At the HSE06+D3(BJ) level, a neutral vacant oxygen site (VO) (next to 4 Bi) in tetragonal Bi4BaO6Cl2 (space group I4/mmm, #139) (26-atom simulation cell) shows a near-Fermi-level density of states (DOS, window half-width ≈ 0.4 eV) of 0.022 states/eV per atom. According to HSEsol, a neutral vacant platinum site (VPt) (next to 4 Pt and 8 Zn) in tetragonal Zn2AuPt3 (space group P4/mmm, #123) (24-atom simulation cell) has a near-Fermi-level density of states (DOS, window half-width ≈ 0.4 eV) of 0.260 states/eV per atom. According to HSEsol, tetragonal Sn3RuLa (space group I4mm, #107) has a near-Fermi-level density of states (DOS, window half-width ≈ 0.4 eV) of 0.322 states/eV per atom. At the MS1 level, a neutral platinum antisite on the arsenic site (PtAs) in hexagonal PtLaAs (space group P6_3/mmc, #194) (36-atom simulation cell) shows a near-Fermi-level density of states (DOS, window half-width ≈ 0.4 eV) of 0.324 states/eV per atom. According to HSE12, substitutional phosphorus on the nitrogen site (PN) (site 2 of 2) in trigonal Nb8CN3 (space group P-3m1, #164) (1 of 12 replaced) has a near-Fermi-level density of states (DOS, window half-width ≈ 0.4 eV) of 0.323 states/eV per atom. At the PBEsol level, Cu2Cr3SbS8 (space group R-3m) shows a near-Fermi-level density of states (DOS, window half-width ≈ 0.4 eV) of 0.384 states/eV per atom, a spin polarisation near the Fermi level of 53.43 % and a maximum local spin moment of 2.550 μB. At the optB88-vdW level, tetragonal Rh9MoTi2 (space group P4/mmm, #123) shows a near-Fermi-level density of states (DOS, window half-width ≈ 0.4 eV) of 0.724 states/eV per atom. At the PBEsol level, a neutral Hf-on-As antisite in Hf6CuAs2 (space group P31m) (27-atom cell) shows a near-Fermi-level density of states (DOS, window half-width ≈ 0.4 eV) of 0.765 states/eV per atom.